DFT results

r²SCAN with HSE06 band edges gives SnP3 on AlN(10-10) (remark: this method failed its lab check) a Schottky barrier height for electrons of 2.47 eV and a Schottky barrier height for holes of 3.14 eV.